Calculated properties

DFT-HSE06 gives a neutral Sc monovacancy (V$_{\mathrm{Sc}}$) (site 1 of 2) in TiSc$_4$N$_5$ (No. 139) (50-site supercell, all Δμ = 0 relative to the elemental phases) (remark: doubtful: it includes the strain energy of another functional's geometry) a defect formation energy of 6.2 eV.

DFT-r2SCAN predicts that the (1 0 1) facet of Sn$_4$AuNi (No. 123) (film thickness 7.4 Å) has a surface energy of 0.4 J/m².

SOGGA11 predicts that a Ba dopant on a Sr site (Ba$_{\mathrm{Sr}}$) in Ni$_2$SrSi$_2$N (No. 139) (1/5 substitution) has a density of states within about 0.4 eV of the Fermi level of 0.378 states/eV per atom.

DFT (LDA) gives the (1 0 0) facet of Ru$_2$LaGe$_2$ (No. 139) (film thickness 6.4 Å) (remark: doubtful: it includes the strain energy of another functional's geometry) a surface energy of 2.1 J/m².

GAM gives a neutral Ta monovacancy (V$_{\mathrm{Ta}}$) (site 2 of 3) in W$_6$Ta$_5$Ti (No. 12) (periodic cell with 24 atoms) a density of states within about 0.4 eV of the Fermi level of 1.020 states/eV per atom.

DFT-r2SCAN predicts that a neutral Au interstitial (Au$_{\mathrm{i}}$) in AuSrF$_4$ (No. 140) (24-site supercell, all Δμ = 0 relative to the elemental phases) (remark: doubtful) has a defect formation energy of 1.2 eV.

DFT-r2SCAN predicts that K3RbCd2Cl4Br4 (Amm2) (remark: doubtful: the cell and its end members may not have kept one structure) has an energy of mixing from Rb2CdCl2Br2 and K2CdCl2Br2 in the I4/mmm structure of 0.838 meV/atom.

DFT-r2SCAN predicts that Al$_2$Pd$_4$TiHf (No. 187) has a density of states within about 0.2 eV of the Fermi level of 0.608 states/eV per atom.

DFT-HSE06 predicts that a slab cut parallel to the (100) plane of Ru$_2$YGeSi (thickness ≈ 8 Å, Fe substituted for the outermost Ru) has a net moment of 0.5 μB per atom.

SOGGA gives C substituting for In (site 2 of 2) in In2Te5 (P1) (1 in 8) (remark: doubtful) a net spin moment of the cell of 0.338 μB and a largest spin moment on one atom of 0.039 μB.

vdW-DF gives a Ni dopant on a Zn site (Ni$_{\mathrm{Zn}}$) (6-fold site) in SnZn$_8$Au$_6$ (No. 148) (1/16 substitution) (remark: doubtful: it includes the strain energy of another functional's geometry) a substitution energy of 1.0 eV.

TPSS predicts that a neutral Se monovacancy (V$_{\mathrm{Se}}$) (site 1 of 6) in Hg$_3$Cd$_5$Se$_6$Te$_2$ (No. 1) (32-site supercell, all Δμ = 0 relative to the elemental phases) (remark: doubtful: it includes the strain energy of another functional's geometry) has a defect formation energy of 1.5 eV.

DFT-r2SCAN predicts that neutral H in an interstitial position (H$_{\mathrm{i}}$) in Pt$_6$CrNb (No. 123) (periodic cell with 32 atoms) has a largest shift of a host atom of 0.084 Å.

PET-OMAD-S (machine-learned potential) predicts that Ga substituting for Al in Ag2Zn3Al2 (C2/m) (1 in 8) has a substitution energy of 0.1 eV.

DFT-HSE06 predicts that the (0 0 1) facet of Ga$_4$Rh (No. 114) (film thickness 6.5 Å) has a calculated band gap of 0.0 eV.

DFT-HSE06 gives a neutral Cu interstitial in Li2MgGeTe4 (I-4) (32-atom cell) a calculated widest gap near the Fermi level of 1.439 eV and a calculated gap between filled and empty levels of 0.000 eV.

DFT-r2SCAN gives the (1 1 0) facet of IrRuTaMg (No. 216) (film thickness 15.4 Å) a work function of 4.5 eV.

DFT (LDA) gives a neutral P interstitial (P$_{\mathrm{i}}$) in Al$_2$Ga$_6$P$_5$As$_3$ (No. 6) (32-site supercell, all Δμ = 0 relative to the elemental phases) (remark: doubtful: it includes the strain energy of another functional's geometry) a defect formation energy of 2.5 eV.

HISS gives the (11-20) surface of RbGdO2 (R-3m) (5.3 Å film) an ionization potential of 4.1 eV.

vdW-DF2 gives Pt2Ag5 (C2/m) a calculated band gap of 0.0 eV.

HSEsol gives the (1 1 0) facet of Al$_5$Ni$_3$PtIr (No. 99) (film thickness 4.1 Å) a work function of 5.0 eV.

DFT-r2SCAN predicts that the (1 0 0) facet of Cu$_2$Y$_2$O$_5$ (No. 12) (film thickness 17.2 Å) has a mean distance to the nearest neighbour of 1.974 Å, a distance between the film's outermost nuclei of 15.64 Å and a shortest distance between two atoms of 1.864 Å.

PET-OMAD-S+D3(BJ) (machine-learned potential) gives a Ge dopant on a P site (Ge$_{\mathrm{P}}$) (next to 3 Nb and 3 Ta) in Nb$_4$Ta$_2$As$_3$P$_3$ (No. 5) (1/9 substitution) a substitution energy of 1.6 eV.

HSEsol predicts that the (010) surface of CoIn2 (Fddd) (4.7 Å film) has a density of states within about 0.2 eV of the Fermi level of 0.331 states/eV per atom, a spin polarisation near the Fermi level of -7.58 % and a largest spin moment on one atom of 1.815 μB.